{"compound": "orthorhombic Ag2S", "space_group": "#63", "system": "(100) surface plane, thickness t = 9.3 Å", "method": "DFT (LDA)", "E_vac − E_CBM [eV]": 4.6, "experiment": "Ag2S (P21/c): electron affinity = 3.66 eV"}
{"compound": "SrH2", "system": "thin film exposing the (111) face, approximately 10 Å thick, with Br on the outermost H sites", "method": "DFT-PBE", "E_vac − E_CBM [eV]": 4.6}
{"compound": "trigonal Zn3STe2", "space_group": "#156", "system": "(11-20) surface plane, thickness t = 4.1 Å", "method": "HSE06@PBE", "E_vac − E_CBM [eV]": 2.7}
{"compound": "2H-Si", "system": "(0001) surface plane, 12.7 Å slab, dangling bonds saturated with H", "method": "DFT-PBEsol", "E_vac − E_CBM [eV]": 3.9}
{"compound": "trigonal SnGeSi4", "space_group": "#156", "system": "(11-20) surface plane, 8.1 Å slab, dangling bonds saturated with H", "method": "DFT-r2SCAN", "E_vac − E_CBM [eV]": 3.4}
{"compound": "GeBiSbTe4", "system": "neutral Te-site vacancy (VTe) (next to 3 Bi) in a sheet, supercell size: 28 atoms", "method": "HSE06@PBE", "remark": "doubtful", "E_vac − E_CBM [eV]": 4.2}
{"compound": "orthorhombic Ag2Na3Cl5", "space_group": "#71", "system": "(010) surface plane, thickness t = 8.3 Å", "method": "PBE0+D3(BJ)", "E_vac − E_CBM [eV]": 2.1}
{"compound": "CaFCl", "space_group": "P63/mmc", "system": "(11-20) surface, 7.8 Å film", "method": "DFT-r2SCAN", "E_vac − E_CBM [eV]": 1.3}
{"compound": "scheelite WCaO4", "system": "(001) surface plane, thickness t = 8.6 Å", "method": "HSE06@PBE", "E_vac − E_CBM [eV]": 3.1}
{"compound": "monoclinic Ge6Si", "space_group": "#12", "system": "(001) surface plane, 9.2 Å slab, dangling bonds saturated with H", "method": "PBE0@PBE", "E_vac − E_CBM [eV]": 3.0}
{"compound": "trigonal Ga3NPAs", "space_group": "#156", "system": "(11-20) surface plane, thickness t = 3.7 Å", "method": "DFT-PBE", "E_vac − E_CBM [eV]": 3.4}
{"compound": "4H-GaSe", "system": "atomically thin sheet, 4 monolayers", "method": "SCAN", "remark": "doubtful", "E_vac − E_CBM [eV]": 4.0, "experiment": "GaSe (phase not stated): electron affinity = 3.35 eV"}
{"compound": "monoclinic ordered Sn0.5Ge0.5Te", "space_group": "#8", "system": "(010) surface plane, thickness t = 4.3 Å", "method": "DFT-PBEsol", "E_vac − E_CBM [eV]": 4.0}
{"compound": "scheelite HfGeO4", "system": "(001) surface plane, thickness t = 5.3 Å", "method": "PBE0@PBE", "E_vac − E_CBM [eV]": 3.2}
{"compound": "orthorhombic SnTiSe4", "space_group": "#74", "system": "(110) surface plane, thickness t = 5.3 Å", "method": "DFT-PBE", "E_vac − E_CBM [eV]": 5.1}
{"compound": "rhombohedral ordered CdS0.6Se0.4", "space_group": "#160", "system": "(11-20) surface plane, thickness t = 8.4 Å", "method": "DFT (LDA)", "E_vac − E_CBM [eV]": 4.6}
{"compound": "WSTe", "system": "sheet", "method": "DFT-r2SCAN", "remark": "doubtful", "E_vac − E_CBM [eV]": 3.1}
{"compound": "monoclinic AuLiI4", "space_group": "#14", "system": "atomically thin sheet, layer count 1", "method": "PBE+D3(BJ)", "E_vac − E_CBM [eV]": 5.2}
{"compound": "chalcopyrite CuInSe2", "space_group": "I-42d", "system": "(110) surface, 4.1 Å film", "method": "DFT-PBE", "E_vac − E_CBM [eV]": 4.1, "experiment": "CuInSe2 (chalcopyrite, I-42d): electron affinity = 4.58 eV (300 K)"}
{"compound": "AlBN2", "space_group": "Pmc21", "system": "(010) surface, 5.0 Å film", "method": "DFT-PBEsol", "E_vac − E_CBM [eV]": 3.3}
{"compound": "hexagonal SnNaP", "space_group": "#186", "system": "(11-20) surface plane, thickness t = 9.8 Å", "method": "PBE0@PBE", "E_vac − E_CBM [eV]": 3.2}
{"compound": "rhombohedral ordered AlAs0.5Sb0.5", "space_group": "#160", "system": "(11-20) surface plane, thickness t = 8.5 Å", "method": "LAK", "E_vac − E_CBM [eV]": 3.9}
{"compound": "SnGe", "space_group": "P63mc", "system": "(10-10) surface, 3.7 Å film, hydrogen-capped", "method": "rev-vdW-DF2", "E_vac − E_CBM [eV]": 3.7}
{"compound": "orthorhombic CaPbO2", "space_group": "#51", "system": "(100) surface plane, thickness t = 4.9 Å", "method": "DFT-PBE", "E_vac − E_CBM [eV]": 1.6}
{"compound": "trigonal HgCd2SeTe2", "space_group": "#156", "system": "(11-20) surface plane, thickness t = 9.0 Å", "method": "DFT-HSE06", "E_vac − E_CBM [eV]": 3.9}
{"compound": "PtSnTe4", "system": "thin film exposing the (110) face, slab thickness ca. 11 Å, Miller indices {100} referred to the underlying cubic lattice", "method": "DFT-HSE06", "remark": "doubtful: this k-mesh is coarse for a metal", "E_vac − E_CBM [eV]": 4.7}
{"compound": "orthorhombic NaNO2", "space_group": "#44", "system": "(010) surface plane, thickness t = 8.1 Å", "method": "BLYP", "E_vac − E_CBM [eV]": 4.0}
{"compound": "alpha′-Ga2S3", "space_group": "#9", "system": "(010) surface plane, thickness t = 9.8 Å", "method": "DFT-PBE", "E_vac − E_CBM [eV]": 4.4}
{"compound": "HfSe2", "system": "atomically thin sheet", "method": "HSEsol", "E_vac − E_CBM [eV]": 4.9}
{"compound": "chalcopyrite ZnGeP2", "system": "(110) surface plane, thickness t = 7.8 Å", "method": "DFT-PBE", "E_vac − E_CBM [eV]": 4.6, "experiment": "ZnGeP2 (I-42d): electron affinity = 3.58 eV"}
{"compound": "trigonal Tl2As2TiS6", "space_group": "#147", "system": "(10-10) surface plane, thickness t = 11.4 Å", "method": "PW91", "E_vac − E_CBM [eV]": 3.9}
{"compound": "4H-ZnSe", "system": "(10-10) surface plane, thickness t = 3.4 Å", "method": "DFT-PBEsol", "E_vac − E_CBM [eV]": 3.7, "experiment": "ZnSe (F-43m): electron affinity = 4.06 eV"}